DFT results

HSE06 gives ordered Mg$_{0.25}$Cd$_{0.75}$O (space group P$\bar{4}$m2) a calculated electronic band gap of 1.35 eV.